DFT results

When C on Be's site in wurtzite BeO (P63mc) (charge -2, C relaxed off the site, like an interstitial beside a vacancy) is calculated with PBEsol, the C–O distance for the 2nd nearest O atom among the neighbors of C and of its initial site is 2.58 Å, the C–O stretching force constant for the 2nd nearest O atom among the neighbors of C and of its initial site is -0.7 eV/Å², the d(C–O) for the 3rd closest O neighboring C or its starting site is 2.97 Å, the C–O stretching force constant for the 3rd nearest O among the neighbors of C and of its initial site is 0.1 eV/Å², the 4th shortest C···O contact distance among O atoms adjacent to C or to its initial position is 3.16 Å and the radial force constant for the 4th shortest C–O contact (counting O atoms neighbouring C or its unrelaxed site) is -0.3 eV/Å².